According to SCAN+rVV10, a Na-on-Mg substitution (NaMg) in zinc blende magnesium telluride (sublattice concentration 1/16) (remark: doubtful) has a net μ_spin per cell of 1 μB.
According to r2SCAN+D3(BJ)-ATM, P substituting for S in Cs2CdS2 (space group Ibam) (1 in 12) has a net μ_spin per cell of 1 μB and a maximum local spin moment of 0.549 μB.
According to r2SCAN+D3(BJ), a Cu-on-Zn substitution (CuZn) in Al2ZnSe3Te (space group P1, no. 1) (sublattice concentration 1/5) has a net μ_spin per cell of 1 μB and a maximum local spin moment of 0.269 μB.
At the r2SCAN+D3(BJ) level, Mo substituting for Sn in Cd2SnO4 (space group Pbam) (1 in 4) (remark: doubtful: the moment doesn't fit the electron count, so bands are partly filled on this k-mesh) shows a net μ_spin per cell of 1.812 μB and a maximum local spin moment of 1.120 μB.
According to DFT (PBEsol), Cd substituting for In in InBr (space group Cmcm) (1 in 12) (remark: doubtful) has a net μ_spin per cell of 0.420 μB and a maximum local spin moment of 0.088 μB.
At the SCAN+rVV10 level, a Lu-on-Ta substitution (LuTa) in wolframite indium orthotantalate (space group P2/c, no. 13) (sublattice concentration 1/4) shows a net μ_spin per cell of 2 μB and a maximum local spin moment of 0.593 μB.
At the DFT (r2SCAN) level, Ge substituting for P in Zn2MnPN4 (space group Fmm2) (1 in 4) (remark: doubtful) shows a net μ_spin per cell of 0.441 μB and a maximum local spin moment of 3.507 μB.
At the DFT (LDA) level, a Mn-on-Zn substitution (MnZn) in ZnHgCd2Te4 (space group P-42m, no. 111) (sublattice concentration 1/4) shows a net μ_spin per cell of 5 μB and a maximum local spin moment of 4.349 μB.